compound; theory; remark; result
the reaction CHCC* → CH* + C2* on Mo(110); harmonic transition-state theory on r²SCAN+rVV10//rev-vdW-DF2; the same calculation in rev-vdW-DF2 missed its lab check on barriers; "log10 of the forward rate coefficient in s⁻¹ at 200 °C 8.2; log10 of the forward rate coefficient in s⁻¹ at 300 °C 9.1; log10 of the forward rate coefficient in s⁻¹ at 400 °C 9.7; log10 of the backward rate constant in site⁻¹ s⁻¹ at 300 °C and unit coverages 0.2"
reaction Al(CH2CHCH2)(N(CH3)2)2* → Al(N(CH3)2)2* + CH2CHCH2* on Al/Ir-terminated IrAl(110); harmonic transition-state theory on RPBE//rev-vdW-DF2; -; "log10 of the forward rate coefficient in s⁻¹ at 200 °C 7.4; log10 of the forward rate coefficient in s⁻¹ at 300 °C 8.4; log10 of the forward rate coefficient in s⁻¹ at 400 °C 9.2; log10 of the backward rate constant in site⁻¹ s⁻¹ at 300 °C and unit coverages 1.3; log10 of the reactive sticking coefficient at 300 °C -1.4"
the reaction Si(CH3)2(OCH(CH2N(CH3)2)(CH3))* → Si(CH3)(OCH(CH2N(CH3)2)(CH3))* + CH3* on Cu(111); harmonic transition-state theory on r²SCAN+rVV10//rev-vdW-DF2; the same calculation in rev-vdW-DF2 missed its lab check on barriers; "log10 of the forward rate coefficient in s⁻¹ at 200 °C 2.3; log10 of the forward rate coefficient in s⁻¹ at 300 °C 4.3; log10 of the forward rate coefficient in s⁻¹ at 400 °C 5.7; log10 of the backward rate constant in site⁻¹ s⁻¹ at 300 °C and unit coverages 8.8"
the reaction H2O* + I* → HI* + OH* on Si-terminated PtSi(011) (axes b < a < c); harmonic transition-state theory on rev-vdW-DF2; this method missed its lab check on barriers; "200 °C forward rate constant per site at unit coverages, log10(k/s⁻¹) 9.4; 300 °C forward rate constant per site at unit coverages, log10(k/s⁻¹) 9.9; 400 °C forward rate constant per site at unit coverages, log10(k/s⁻¹) 10.3; log10 of the backward rate constant in site⁻¹ s⁻¹ at 300 °C and unit coverages 11.2"
surface reaction CH3C(CH)OH_ads → CH3C(CH)O_ads + H_ads on NiSi(111), Ni/Si termination; harmonic transition-state theory on RPBE//rev-vdW-DF2; -; "log10 of the forward rate coefficient in s⁻¹ at 200 °C 6.6; log10 of the forward rate coefficient in s⁻¹ at 300 °C 7.7; log10 of the forward rate coefficient in s⁻¹ at 400 °C 8.4; log10 of the backward rate constant in site⁻¹ s⁻¹ at 300 °C and unit coverages -5.0"
cyclo[CH(O)CHCHCHCH]* + * → cyclo[CCHCH(O)CHCH]* + H* over Ru(10-11); harmonic transition-state theory on r²SCAN+rVV10//rev-vdW-DF2; the same calculation in rev-vdW-DF2 missed its lab check on barriers; "log10 of the forward rate coefficient in s⁻¹ at 200 °C 8.3; log10 of the forward rate coefficient in s⁻¹ at 300 °C 9.2; log10 of the forward rate coefficient in s⁻¹ at 400 °C 9.8; log10 of the backward rate constant in site⁻¹ s⁻¹ at 300 °C and unit coverages 6.8"
the reaction MoCl3* → MoCl2* + Cl* on Si-terminated hexagonal MoSi2(10-11); harmonic transition-state theory on optB88-vdW//rev-vdW-DF2; "the same calculation in rev-vdW-DF2 missed its lab check on barriers; the surface itself rearranges; no saddle, as the path falls straight to the products"; "log10 of the forward rate coefficient in s⁻¹ at 200 °C 9.9; log10 of the forward rate coefficient in s⁻¹ at 300 °C 10.5; log10 of the forward rate coefficient in s⁻¹ at 400 °C 10.9"
surface decomposition of SiBr2* to SiBr* + Br* on the Si termination of TiSi2(111) in the C54 phase; harmonic transition-state theory on optB88-vdW//rev-vdW-DF2; the same calculation in rev-vdW-DF2 missed its lab check on barriers; "log10 of the forward rate coefficient in s⁻¹ at 200 °C 7.5; log10 of the forward rate coefficient in s⁻¹ at 300 °C 8.4; log10 of the forward rate coefficient in s⁻¹ at 400 °C 9.1; log10 of the backward rate constant in site⁻¹ s⁻¹ at 300 °C and unit coverages 9.1; log10 of the reactive sticking coefficient at 300 °C 0.0"